Simulation summary

Calculations on cubic LiAl7 in Fm-3m, No. 225 with DFT (r2SCAN) yield a 1/α at 30.4 nm (TDDFT) of 578.9 nm, a 1/α at 58.4 nm (TDDFT) of 308.6 nm, a reflectance at a wavelength of 30.4 nm from time-dependent density functional theory of 0.12 % and a reflectance at a wavelength of 58.4 nm from time-dependent density functional theory of 2.9 %. With DFT (r2SCAN), we obtain for orthorhombic LiSn in Pmma, No. 51 a width of the hyperbolic energy window of 0.17 eV, a metric chroma (C*) of 3, a color coordinate L* of 91, a colour coordinate a* of -3, a b* (yellowness/blueness) of 2 and a lowest principal plasma energy of 4.49 eV. With r²SCAN+rVV10, we obtain for rhombohedral LiAgCrO4 in R3, No. 146 a net magnetic moment μ of 0.0 μB/atom. With DFT (r2SCAN), we obtain for cubic PmDyHg2 in Fm-3m, No. 225 (remark: 4f levels left out) a theoretical energy band gap of 0.0 eV. With DFT (r2SCAN), we obtain for trigonal AgMoAsO6 in P3, No. 143 a heat of formation of -1.4 eV atom⁻¹. When BaO (rocksalt, Fm-3m) is measured, the electronic permittivity is 3.83. With DFT (r2SCAN), we obtain for BaO in R3m a high-frequency dielectric constant of 3.88, a wavenumber of the lowest optical phonon at the Γ point of -18 cm-1 and a highest Γ-point phonon frequency including LO–TO splitting of 504 cm-1. With PBEsol, harmonic, we obtain for hexagonal Zr3Nb2Si3C in P63/mcm, No. 193 a softest optical mode frequency at q = 0 in GGA-PBEsol (negative if unstable) of 137 cm-1, a highest Γ-point phonon frequency without LO-TO splitting (PBEsol) of 666 cm-1, a PBEsol frequency of the softest cell-doubling mode (negative values denote imaginary modes) of 89 cm-1, a most negative imaginary-mode wavenumber calculated with the PBEsol functional (0 if none) of 0 cm-1, a maximum lattice vibrational frequency at the PBEsol level of 673 cm-1 and an average phonon frequency (PBEsol) of 272 cm-1. Calculations on monoclinic Ba2LaAg5S6 in C2/m, No. 12 with DFT (r2SCAN) yield a m*_DOS,e of 0.85 m0, a m*e along the lightest axis of 0.45 m0, a heaviest principal electron mass of 3.61 m0, an energy separation to the next conduction band at the CBM of 0.85 eV, a m*_DOS,h of 1.41 m0 and a hole effective mass in the lightest direction of 0.69 m0. Calculations on CaP5 in P-1 with DFT (r2SCAN) yield a net magnetic moment μ of 0.0 μB/atom. With r²SCAN+rVV10, we obtain for rhombohedral Cd2Sn3S8 in R-3m, No. 166 a density ρ of 4.64 g/cm^3 and a cohesive energy per atom of 3.43 eV atom⁻¹. Calculations on monoclinic LaFeBeB in Pc, No. 7 with r²SCAN+rVV10 yield a cell volume per atom of 15 Å3/atom. With Boltzmann equation in PET-MAD, on a structure that the potential relaxed and DFT didn't, we obtain for hexagonal AgLa2PaO6 in P63/mmc, No. 194 (temperature: 300) a relative coherence contribution to the lattice thermal conductivity at 300 K (BTE, machine-learned potential) of 5 %, a fraction of the scattering of heat-carrying phonons arising from four-phonon (4ph) processes at 300 K in a Boltzmann transport calculation with a machine learning interatomic potential (MLIP) of 7 % and a MLIP-BTE mean free path Λ50 at 50% thermal conductivity accumulation at 300 K of 47.8 nm. Calculations on NaMgAs in P4/nmm with hybrid DFT (HSE06) yield a theoretical minimum direct band gap of 1.80 eV. With DFT (r2SCAN), we obtain for RhZnAs in F-43m a net magnetic moment μ of 0.0 μB/atom. With DFT (r2SCAN), we obtain for K3Au3Sb2 in R-3m a density ρ of 6.46 g/cm^3 and a cohesive energy per atom of 2.79 eV atom⁻¹. With hybrid DFT (HSE06), we obtain for rhombohedral KInS2 in R-3m, No. 166 a theoretical energy band gap of 3.0 eV. With DFT (r2SCAN), we obtain for hexagonal LaRh3Al2 in P6/mmm, No. 191 a cell volume per atom of 17 Å3/atom. With DFT (r2SCAN), we obtain for tetragonal ScTi2N3 in I4/mmm, No. 139 a ρ(300 K) of 29 micro-ohm cm. With r²SCAN+rVV10, we obtain for Li2TeCl6 in P-31m a heat of formation of -1.3 eV atom⁻¹. With r²SCAN, from the optical spectrum, we obtain for hexagonal MgPtSn in P63mc, No. 186 an intraband plasma frequency of 6.71 eV. With scattering in proportion to the density of states in r²SCAN with spin-orbit coupling, we obtain for trigonal Li2ThP2 in P-3m1, No. 164 (temperature: 600, doping: 21) a thermopower at 600 K for electron doping of 10²¹ cm⁻³ in the DOS scattering model of -78 μV/K and a Seebeck coefficient α with DOS-proportional scattering at a p-type doping level of 10²¹ cm⁻³ and 600 K of 99 μV/K. With DFT (r2SCAN), we obtain for rhombohedral ordered Rb0.5Na0.5Br in R-3m, No. 166 a density ρ of 3.34 g/cm^3, a decomposition energy ΔEd (compound minus competing phases) of 29 meV/atom and a cohesive energy per atom of 2.99 eV atom⁻¹. Calculations on orthorhombic IO2F in P212121, No. 19 with r²SCAN+rVV10 yield a highest Γ-point phonon frequency without LO–TO splitting of 849 cm-1, a position of the strongest Raman peak of 773 cm-1, a Raman scattering efficiency of the strongest peak above 50 cm⁻¹ of 1492.5 10⁻⁹ per cm and steradian, a total Raman dS/dΩ (non-LO modes with ω > 50 cm⁻¹) of 5158.3 10⁻⁹ per cm and steradian and an area of the strongest Raman peak normalized to the total area above 50 cm⁻¹ (LO phonons omitted) of 29 %. Calculations on rhombohedral Cd3ZnGe4O12 in R3, No. 146 with r²SCAN, averaged at 300 K yield an average hole effective mass of 4.54 m0. With r²SCAN+rVV10, we obtain for monoclinic AgTaOCl4 in C2, No. 5 a min. optical phonon freq. of -29 cm-1 and a highest Γ-point phonon frequency including LO–TO splitting of 757 cm-1. Calculations on orthorhombic Tb3Fe2N5 in Immm, No. 71 with DFT (r2SCAN) yield a cell volume per atom of 12 Å3/atom. With DFT (r2SCAN), we obtain for Al4Sb2O9 in P-3c1 a heat of formation of -2.7 eV atom⁻¹. With hybrid DFT (HSE06), we obtain for monoclinic ThPN in P21/m, No. 11 a density ρ of 7.68 g/cm^3. Calculations on Sr3Cu2Be2As4 in P-3m1 with DFT (r2SCAN) yield a width of the hyperbolic energy window of 0.00 eV, a metric chroma (C*) of 4, a color coordinate L* of 70, a colour coordinate a* of -3, a b* (yellowness/blueness) of 1 and a solar absorptivity of a planar surface of 65 %. With hybrid DFT (HSE06), we obtain for tetragonal CsCd2AsI2 in P-4m2, No. 115 a theoretical minimum direct band gap of 2.15 eV and a theoretical E_gap with SO coupling of 1.98 eV. Calculations on tetragonal MgRh4Al3 in P4/mmm, No. 123 with DFT (PBEsol) yield a phonon-limited electrical resistivity at 300 K in the lowest-resistivity direction of 3.57 micro-ohm cm, an electrical resistivity anisotropy ratio (max/min) of 1.09 and a ρ(300 K) for 8 nm × 8 nm wire of 28.1 micro-ohm cm. Calculations on Nb6SnSb in Pm-3 with DFT (PBEsol) yield a phonon-limited electrical resistivity at 300 K in the lowest-resistivity direction of 140.57 micro-ohm cm, an electrical resistivity anisotropy ratio (max/min) of 1.00 and a ρ(300 K) for 8 nm × 8 nm wire of 154.7 micro-ohm cm.